DFT results

According to HSE06 on r2SCAN geometries, an In atom (with a share of the trapped electrons; neighbours O at 2.08, 2.09 and 2.20 Å; nearest metal In at 2.75 Å; 2.76 Å from the defect) at interstitial H (charge -1; as a hydroxyl; nearest metals Zn at 2.4 Å, Ga at 2.4 Å, Zn at 2.5 Å, In at 2.7 Å and In at 2.8 Å) in amorphous InGaZnO4 (a-InGaZnO4) (remark: such values missed their lab check, which had only other elements; a learned potential made the glass; metals trap two of the electrons, and in HSE06 such forms are almost never as stable as charge +1; the sign means little, as η is near 1) has a quadrupole coupling C_Q of ¹¹⁵In of 324 MHz and a field-gradient asymmetry η of 0.89.
According to r²SCAN, an In atom (bonded to 5 O; to 6 O without the defect; 2.17 Å from the defect) at an O vacancy (charge +2; the missing O was bonded to 3 In and 1 Zn; nearest metals In at 2.0 Å, In at 2.2 Å, In at 2.6 Å, Zn at 2.8 Å and Zn at 2.9 Å) in amorphous In-Zn oxide (In:Zn = 1:3) (remark: such values missed their lab check, which had only other elements; a learned potential made the glass; includes a lasting rearrangement of the glass) has a quadrupole coupling C_Q of ¹¹⁵In of 146 MHz and a field-gradient asymmetry η of 0.61.
According to r²SCAN, an In atom (bonded to 5 O; 2.58 Å from the defect) at an O vacancy holding two H (charge +2; as one H on metal and a hydroxyl; the missing O was bonded to 4 In; nearest metals In at 2.1 Å, In at 2.5 Å, In at 2.8 Å, In at 2.9 Å and In at 3.5 Å) in amorphous In2O3 (a-In2O3) (remark: such values missed their lab check, which had only other elements; a learned potential made the glass) has a quadrupole coupling C_Q of ¹¹⁵In of 350 MHz and a field-gradient asymmetry η of 0.77.
According to LAK on r2SCAN geometries, an In atom (bonded to 6 O; 3.42 Å from the defect) at interstitial H (charge -1; as H on metal; nearest metals Ga at 1.6 Å, In at 2.2 Å, Zn at 3.2 Å, Zn at 3.3 Å and Zn at 3.3 Å) in non-crystalline In–Ga–Zn oxide with [In]:[Ga]:[Zn] = 3:1:2 (remark: such values missed their lab check, which had only other elements; a learned potential made the glass; usually not the lowest form at this charge) has a quadrupole coupling C_Q of ¹¹⁵In of -179 MHz.
At the LAK on r2SCAN geometries level, an In atom (bonded to 6 O at 2.10 to 2.39 Å) in non-crystalline In–Ga–Zn oxide with [In]:[Ga]:[Zn] = 1:1:2 (no defects, quench #1) (remark: such values missed their lab check, which had only other elements; a learned potential made the glass) shows a quadrupole coupling C_Q of ¹¹⁵In of -104 MHz.
According to r²SCAN, an In atom (bonded to 5 O at 2.07 to 2.27 Å) in non-crystalline In–Ga–Zn oxide with [In]:[Ga]:[Zn] = 2:2:1 (no defects, quench #6) (remark: such values missed their lab check, which had only other elements; a learned potential made the glass) has a quadrupole coupling C_Q of ¹¹⁵In of -165 MHz and a field-gradient asymmetry η of 0.72.
According to HSE06 on r2SCAN geometries, an In atom (bonded to 5 O; 3.50 Å from the defect) at an O vacancy holding one H (charge +1; as H on metal; the missing O was bonded to 2 In and 2 Zn; nearest metals Zn at 2.0 Å, In at 2.2 Å, In at 2.2 Å, Zn at 2.5 Å and Zn at 3.5 Å) in non-crystalline In–Ga–Zn oxide with [In]:[Ga]:[Zn] = 2:1:1 (remark: such values missed their lab check, which had only other elements; a learned potential made the glass) has a quadrupole coupling C_Q of ¹¹⁵In of -169 MHz.
At the LAK on r2SCAN geometries level, an In atom (bonded to 5 O at 2.04 to 2.23 Å) in non-crystalline In–Ga–Zn oxide with [In]:[Ga]:[Zn] = 4:1:1 (no defects, quench #4) (remark: such values missed their lab check, which had only other elements; a learned potential made the glass) shows a quadrupole coupling C_Q of ¹¹⁵In of -207 MHz.
According to HSE06 on r2SCAN geometries, an In atom (bonded to 5 O; to 6 O without the defect; 3.61 Å from the defect) at interstitial H (charge -1; as H on metal; nearest metals In at 1.8 Å, In at 2.0 Å, Ga at 2.4 Å, In at 2.9 Å and In at 3.5 Å) in amorphous indium-gallium oxide (3:1 In:Ga) (remark: such values missed their lab check, which had only other elements; a learned potential made the glass; usually not the lowest form at this charge; includes a lasting rearrangement of the glass) has a quadrupole coupling C_Q of ¹¹⁵In of -243 MHz.
According to r2SCAN with semicore states, an In atom (bonded to 6 O at 2.11 to 2.37 Å) in non-crystalline In–Ga–Zn oxide with [In]:[Ga]:[Zn] = 3:1:1 (no defects, quench #4) (remark: such values missed their lab check, which had only other elements; a learned potential made the glass) has a quadrupole coupling C_Q of ¹¹⁵In of 176 MHz.
According to LAK on r2SCAN geometries, an In atom (bonded to 6 O at 2.11 to 2.26 Å) in amorphous In-Ga-Zn oxide (In:Ga:Zn = 4:2:3) (defect-free, quenched sample 2) (remark: such values missed their lab check, which had only other elements; a learned potential made the glass) has a quadrupole coupling C_Q of ¹¹⁵In of -159 MHz.
According to r2SCAN with semicore states, an In atom (bonded to 5 O at 2.06 to 2.43 Å) in amorphous In-Ga oxide (In:Ga = 1:1) (defect-free, quenched sample 4) (remark: such values missed their lab check, which had only other elements; a learned potential made the glass) has a quadrupole coupling C_Q of ¹¹⁵In of -173 MHz.